Calculated properties

At the HISS level, F-decorated O vacancy near the interface of amorphous La₂O₃ on amorphous SiO₂ (depth in a-La₂O₃ = 0.5 Å, relative to interface 1) (remark: one site in one model; a nearby site is lower; a lower state of another sort isn't counted; a lower structure may be missing; not checked against measurements) shows a fluorine binding energy (positive when bound, relative to the free atom) for EF at the top of the valence band of amorphous La₂O₃ of 5.31 eV.

According to r2SCAN+rVV10//rev-vdW-DF2, Zr(CH3) adsorbed on Al-terminated D023-ZrAl3(110) (remark: the same calculation in rev-vdW-DF2 missed its lab check) has a formation energy referenced to solid Zr and gas-phase CH₄ and H₂ of 0.33 eV.

According to PBEsol on r2SCAN geometries, niobium diffusing by the vacancy mechanism in NV (No. 187) (replacing vanadium, with a vanadium-site vacancy as its partner) (remark: not checked against measurements) has a solute–vacancy binding enthalpy at 0 K (positive when the pair is bound) of 0.64 eV.

At the PBE0-D3(BJ)/SMD//B3LYP-D4 with no outer waters level, the aqueous conversion of [WO(C6H4O2)2(OH)]⁻ (distorted octahedral, singlet, ligand bound by 4 phenolic O) to [WO2(C6H4O2)(C6H6O2)(OH)]⁻ (octahedral, singlet, ligand bound by 2 phenolic O and 1 phenolic OH, protonated at coordinated phenolic O and phenolic O) (balanced by liquid water; ligand, in any protonation state: catecholate) (remark: not checked against measurements) shows a change in standard Gibbs free energy at 25 °C of 24.8 kJ mol⁻¹.

According to r2SCAN+rVV10//rev-vdW-DF2, the reaction NH* → H* + N* on Al/Cu-terminated η2-CuAl(001) (axes b < c < a) (remark: the same calculation in rev-vdW-DF2 missed its lab check) has a forward activation barrier from the adsorbed reactant of 1.80 eV.

According to DFT (r2SCAN), Se_Ge at the perfect screw dislocation in Ge (No. 227) (Burgers vector 1/2⟨110⟩, line along ⟨110⟩, core structure: glide set, reconstructed with a double period, one defect per 16.1 Å of line) (remark: this method missed its lab check in Si; the clean core has a lower form, which was corrected for) has a dislocation binding energy of the defect with charge 0, positive if attractive of 1.52 eV.

According to ωB97X-D3(BJ), the MoI₄·CH₃CH(CH₃)OH adduct preceding gas-phase protolysis to Mo(CH₃CH(CH₃)O)I3 and HI (spin triplet) has a H–I distance (bond formed in the reaction) of 2.81 angstrom and a hydrogen-iodine bond order from Mayer analysis for the bond that the reaction forms of 0.03.

According to ωB97M-V//r2SCAN+rVV10, RuCp2 adsorbed on bare tetragonal SrTiO3(001), SrO-ended (coverage 0.83 per nm², intact) (remark: not checked against measurements; the real surface's reconstruction is left out) has an electronic adsorption energy ΔE_ads, exothermic negative of -1.03 eV.

According to RPBE//rev-vdW-DF2, the reaction Co(tmeda)Cl2* → Co(tmeda)Cl* + Cl* on Co/Si-terminated CoSi(100) precovered with 5.1 CH3 per nm² (1.56 nm² cell, tmeda: tetramethylethylenediamine) (remark: the barrier may be too high, as the path starts above the reactants' lowest state; the clean surface was searched harder than the layer; it binds differently on the clean surface) has a transition-state destabilisation relative to the clean surface, both energies referenced to the gas (positive = less stable) of 2.55 eV.

At the HISS level, Mo on Al's site in wurtzite AlN (P63mc) (net spin 0 μB at charge +3 and 1 μB at charge +2) (remark: such barriers missed their lab check, and real ones can be far lower) shows a height of the crossing point above the initial-state minimum in the configuration coordinate diagram, hole capture at q = +2 of 0.03 eV and a ΔEb for h⁺ capture (Marcus), initial charge state +2 of 0.03 eV.

At the r2SCAN on r2SCAN+rVV10 geometries level, a surface O atom (bonded to 2 Hf, and to Cu of the adsorbate; 0.7 Å below the adsorbate-free surface's top heavy atom) beside the adsorbed product of the step O-H* + Cu(hfac)(vtms) → O-Cu(vtms)* + Hhfac (vtms = vinyltrimethylsilane) on hydroxylated monoclinic HfO₂(1̄11) surface (2.3 terminal OH/nm², 2.3 bridging OH/nm²) (surface coverage 0.76 nm⁻²) (remark: the product may have lower forms; less sure, as electrons probably drifted into a level that the hole pulls down) shows a net Bader charge of the core-ionized oxygen atom, core-hole charge included of -0.77 e.

At the PBEsol ΔSCF on r2SCAN+rVV10 geometries level, a surface Al atom (bonded to 5 O, and to Br of the adsorbate; 0.1 Å below the adsorbate-free surface's top heavy atom) beside reacted HBr (split into Br (on Al) and H (on O)) on bare α-Al2O3(1-102) (coverage 0.82 per nm²) (remark: its lab check passed, but had no case like this; other products may be lower) shows a binding energy offset of the aluminum 2p3/2 photoemission peak from the substrate's own peak of 0.04 eV.

According to r2SCAN-D4//ωB97X-D3(BJ), gaseous Cu(hfac)2 (name: bis(hexafluoroacetylacetonato)copper) (remark: not checked against measurements; a ground state's spin is unsure) has an IP_ad of 9.27 eV.

According to HSE06-D3(BJ) on r2SCAN+rVV10 geometries, a bilayer of SnSSe (Se-Sn-S from the bottom) on SnSSe (S-Sn-Se from the bottom) in AbC CaB stacking (sites lettered from the bottom, anions in capitals) (remark: not checked against measurements; sensitive to the layer spacing, which this method didn't relax) has a ΔE relative to AbC AbC stacking of 123.68 meV per unit cell.

According to PBEsol ΔSCF on r2SCAN+rVV10 geometries, a W atom (in Cl4W; bonded to 4 Cl, and to 4 Co of the surface) of the adsorbed product of the step WCl5 → WCl4* + Cl* on bare Co(0001) (coverage 1.19 per nm²) (remark: its lab check passed, but had no case like this; the program warned about the relaxation's electronic state; its calibration, in a metal, may not carry over; the product may have lower forms; about the mean of a spin-split line; less sure for a transition metal in a compound) has a W 4f7/2 binding energy (referenced to the Fermi level, calibrated to one measured line) of 32.29 eV.

At the transition-state theory on PBEsol with r2SCAN+rVV10's prefactor level, a single Ir adatom at an A step (with a square microfacet) of Os(0001) (remark: the same calculation in r2SCAN+rVV10 missed its lab check on barriers) shows a per-path rate constant for interlayer hopping down the step at 25 °C of 0.26 s⁻¹, a per-path rate constant for interlayer hopping down the step at 100 °C of 100 s⁻¹, a per-path rate constant for interlayer hopping down the step at 250 °C of 98000 s⁻¹ and a per-path rate constant for interlayer hopping down the step at 400 °C of 4.4e+06 s⁻¹.

According to r2SCAN on a learned potential's geometries, an excess fluorine atom in a-Ta₅₀Si₂₀N₃₀ (average over simulation cells) (remark: a learned potential made the glass; too high, as those sites weren't relaxed in DFT) has a median energy of its other sites above the most stable of 2.46 eV.

At the DFT (r2SCAN) level, an O atom (bonded to 2 Ga and 1 Zn; 2.50 Å from the defect) at an O vacancy with one H 3.1 Å away (charge -1; as H on metal; the missing O was bonded to 1 In, 2 Ga and 1 Zn; the metals nearest to the vacant site are Zn at 1.6 Å, In at 2.0 Å, Ga at 2.3 Å, In at 3.2 Å and Ga at 3.4 Å) in amorphous InGaZnO4 of low density (5.24 g/cm³) (remark: not checked against measurements; a learned potential made the glass; it may ionize in a larger cell; metals trap two of the electrons, and in HSE06 such forms are almost never as stable as charge +1; without the cell's charged background, about 0.2 eV higher per unit of positive charge; with the core hole its sign may differ) shows an initial-state ΔBE(O 1s) vs. the O mean in the defect-free film of 0.32 eV and an O 1s binding energy shift without final-state effects, relative to the same atom in the absence of the defect of 0.30 eV.

According to r2SCAN with HSE06 band edges, Fe on Al's site in YAG (Y3Al5O12) (Ia-3d) (on the 24d site with 4 O neighbours at a mean 1.77 Å, in the growth that favours it most, with chemical potentials relative to the elements of 0 eV for Fe and -4.1 eV for Al) (remark: not checked against measurements) has a formation energy (EF = Eg/2) of 0.22 eV.

At the ωB97M-V/SMD//B3LYP-D4 level, Si-N cleavage by F⁻(aq) + NH₄⁺(aq) in Si(NHSiH₃)₂(NH₂)-NH₂ (SiN cluster model) (associative reaction path, 1 M etchant as a preformed complex, 3 added explicit waters) (remark: this method missed its lab check) shows a Gibbs free energy of the reactant complex relative to the separated reactants at 25 °C of 20.3 kJ mol⁻¹, a Gibbs free energy of the first transition state (Si-F bond formation) relative to the separated reactants at 25 °C of 42.2 kJ mol⁻¹, a relative free energy ΔG of the adduct IM1 at 25 °C (separated reactants taken as zero) of -13.5 kJ mol⁻¹, a G(INT2, adduct) − G(separated reactants) at 25 °C of -15.2 kJ mol⁻¹, a Gibbs free energy of TS2 (Si–N bond cleavage) relative to the separated reactants at 25 °C of 6.9 kJ mol⁻¹ and a Gibbs energy ΔG of the post-reactive complex relative to the reactants at infinite separation (25 °C) of -58.1 kJ mol⁻¹.

According to TASK, interstitial H near the interface of pseudomorphic Ge on Si(001) (bonded to 2 Ge (charge +1) or 1 Ge (charge -1), 5.8 Å into Ge from interface 1) (remark: one site in one model; one charge is only metastable; the same calculation in HSE06 missed its lab check) has a +1/-1 trap level above the germanium valence band edge of -0.04 eV.

At the optB88-vdW//rev-vdW-DF2 level, C–SiI₃ bond scission in cyclo[CH(SiI₃)CHCHCHCH]* giving (Cp)* + SiI₃* on Ni/Si-terminated NiSi(010) (lattice axes b < a < c) (remark: not checked against measurements; an adsorbate has partly split) shows a ΔE of reaction with adsorbates at infinite separation of -1.03 eV.

At the transition-state theory on r2SCAN+rVV10 level, the etch step (*N)2(*NH)HfF + HF(g) + H2O(g) → (*N)2HfF2···*NH2 + H2O(g) (HF adding across the Hf-N back bond (to *NH), with H2O as the proton's relay; Hf in place of the reacting Si atom; the site also has a dative bond to *NH) on β-Si3N4(0001) with 6.0 NH2 and 6.0 NH per nm² (1.50 nm² cell) (remark: this method missed its lab check on barriers) shows a log10 of the rate constant in s⁻¹ for reaction from the adsorbed state at 25 °C of 2.6, a log10 of the rate constant in s⁻¹ for reaction from the adsorbed state at 250 °C of 7.2 and a log10 of the rate constant in s⁻¹ for reaction from the adsorbed state at 600 °C of 9.6.

According to rev-vdW-DF2, solid Ca(C11H14F6NO3)2 (C11H14F6NO3 has SMILES CCOCCOCCN=C(C=C([O-])C(F)(F)F)C(F)(F)F) (molecular crystal, space group P21, 4 formula units per primitive cell, hypothetical packing copied from the Ba analogue) has an average length of the Ca–O bonds of 2.520 angstrom, an average length of the Ca–N bonds of 2.770 angstrom, a shortest intermolecular d(C···H) of 2.55 angstrom, a shortest intermolecular d(F···H) of 2.26 angstrom, a shortest nonbonded H...H distance between molecules of 2.05 angstrom and a shortest intermolecular d(Ca···C) of 4.06 angstrom.

According to hybrid DFT (HSE06), O on C's site next to Sn on C's site in C (Fd-3m) (charge -1, spin 1/2, about C1 symmetry, nucleus: C with 3 C at 1.48 to 1.50 Å and 1 Sn at 2.52 Å, with the most spin) has an A(¹³C) principal value (smallest in magnitude) of 75.7 MHz, an A(¹³C) principal value (second largest in magnitude) of 77.4 MHz, a ¹³C hyperfine principal value Azz (largest in magnitude) of 296 MHz and a core contribution to A_iso(¹³C) of -87.8 MHz.

According to r2SCAN molecular dynamics, the recoil ejection of AlF from the surface of initially adsorbate-free Al(110) slab with F added at an areal density of 2.2 nm⁻² (0.90 nm² cell, 0 K, one simulation of a 2.483 eV kick along the outward normal to the whole AlF unit, which is anchored by 7 Al-Al bonds and whose Al sits 1.67 Å below the top atom) has a max. AlF restoring force of 1.25 eV/Å, a vertical displacement of AlF at maximum force of 0.96 angstrom, an ejection angle from the surface normal as the AlF clears the surface of 8 deg, a parallel kinetic energy E∥ of AlF on clearing the surface of 0.00 eV, an internal kinetic energy E_kin,int of AlF on clearing the surface of 0.00 eV and a kinetic energy of the substrate when the AlF group clears the surface of 0.12 eV.

According to r2SCAN+rVV10, a wurtzite AlN (101̄0) slab model (space group P63mc, 6 cation layers, no substrate) (3×2 cell, bare, 1 Sc_Al per 92 Å² cell, dopants in the middle layers) (remark: not checked against measurements) has a mean change on doping in the bond vectors of cation layer 1, counted from the surface, mean of both faces of 0.01 angstrom, a mean change on doping in the bond vectors of cation layer 2, counted from the surface, mean of both faces of 0.01 angstrom and a mean change on doping in the bond vectors of cation layer 3, counted from the surface, mean of both faces of 0.04 angstrom.

According to LAK with a full core hole on r2SCAN geometries, an O atom (neighbours In at 2.08 Å (which has 5 O), In at 2.12 Å (5 O), In at 2.12 Å (6 O); 2.32 Å from the defect) at an O vacancy (charge +2; the missing O was bonded to 3 In and 1 Ga; nearest metals In at 2.4 Å, In at 2.5 Å, In at 2.5 Å, Ga at 2.5 Å and Ga at 3.2 Å) in non-crystalline In–Ga–Zn oxide with [In]:[Ga]:[Zn] = 1:4:1 (remark: such values missed their lab check; a learned potential made the glass; includes a lasting rearrangement of the glass) has an O K-edge absorption onset shift relative to the same atom without the defect of -0.69 eV and a change in oxygen K-edge X-ray absorption centroid energy from that of the same atom without the defect of -0.34 eV.

According to r2SCAN on HSE06 geometries, Ni on Si's site in 3C-SiC (F-43m) (3C polytype, charge +1, spin 1/2, about C3v symmetry, nucleus: Ni with 4 C at 1.92 to 1.93 Å, part of the defect and with the most spin) has a net spin within the atom's Voronoi cell of 0.494 electrons.

According to RPBE//r2SCAN+rVV10, the etch step *Ga + *SbH2 + HBr(g) → *Ga-Br + SbH3(g) (HBr turning SbH2 into SbH3; once the site has reacted with 2 HBr) on GaSb(110) (clean surface) (simulation cell of 1.58 nm²) (remark: not checked against measurements; a higher saddle may lie on the way; the barrier may be largely the molecule's release from another site; the saddle covers only a later part of the step; the saddle covers only part of the step) has an activation energy of the reverse reaction starting from the adsorbed products of 0.28 eV.

According to r2SCAN+rVV10, wurtzite AlN with Si on 6.25% of the cation sites and compensating vacancies on 2.08% of the cation sites ((0001) film at -1% biaxial strain, one quasi-random Al44Si3N48 cell, uniform polarization reversal through the layered hexagonal structure) (remark: not checked against measurements) has an energy barrier to polarisation reversal, ΔEb of 480.6 meV per formula unit, an E_reversed − E_initial (dopants fixed in place) of -0.3 meV per formula unit and a half the switched polarization along c of 141.4 μC/cm2.

According to r2SCAN+rVV10 with HSE06 band edges, silver on the cadmium site (Ag_Cd) in sphalerite-type CdTe (μi = μi(pure element) for every species) (remark: not checked against measurements) has a formation energy (EF = Eg/2) of 1.24 eV and an energetically most favorable charge state, Fermi level halfway between VBM and CBM of -1 e.